{"formula": "Co2RuMo3Si3", "sg": "P3m1", "case": "(11-20) face, film thickness 7.9 Å", "xc": "SOGGA", "density of states within about 0.2 eV of the Fermi energy [states/eV per atom]": 0.624}
{"formula": "AlOCl", "case": "neutral O vacancy in a sheet, 24-atom cell", "xc": "HISS", "theoretical largest Eg near the Fermi energy [eV]": 5.462, "theoretical energy gap between occupied and unoccupied states [eV]": 5.462}
{"formula": "Ba2Ti6O13", "sg": "C2/m", "case": "Y substituting for Ti (site 3 of 3), 1 in 12", "xc": "PET-OMAD-S (machine-learned potential)", "substitutional energy [eV]": -0.55}
{"formula": "Pt7MnSi2", "sg": "I4/mmm", "case": "(100) face, film thickness 7.9 Å", "xc": "HSE12s", "remark": "not the ground state", "density of states within about 0.2 eV of the Fermi energy [states/eV per atom]": 0.406, "electron spin polarization in an energy window around EF [%]": -17.15, "largest local magnetic moment (spin contribution) [μB]": 4.630}